Calculated properties

Rh2Ni3(10-11) (space group R-3m), 4.5 Å slab
functional: DFT-PBEsol
surface energy: 2.61 J/m2

MgNi2P2(100) (space group I4/mmm), 11.5 Å slab
functional: DFT (LDA)
remark: doubtful: it includes the strain energy of another functional's geometry
surface energy: 1.31 J/m2

Pb5STe4 (space group C2/m), (010) surface, 9.0 Å film
functional: DFT-r2SCAN
surface energy: 0.26 J/m2

CaMgAuIn(110) (space group C2/m), 8.2 Å slab
functional: PET-OMAD-S (machine-learned potential)
surface energy: 0.92 J/m2

alpha-uranic oxide(10-10) (space group P-3m1), 13.0 Å slab
functional: DFT-PBEsol
surface energy: 0.67 J/m2

BaAuGa2(001) (space group Cmcm), 7.2 Å slab
functional: DFT-HSE06
remark: doubtful: it includes the strain energy of another functional's geometry
surface energy: 0.68 J/m2

ZrNi2Si(10-10) (space group P6_3/mmc), 10.2 Å slab
functional: DFT-PBEsol
surface energy: 2.82 J/m2

Pd2Au3Sn2 (space group C2/m), (100) surface, 4.6 Å film
functional: DFT-r2SCAN
surface energy: 1.04 J/m2